DFT results

[r²SCAN+rVV10] ZrI2 (P63/mmc): bulk elastic modulus = 29 GPa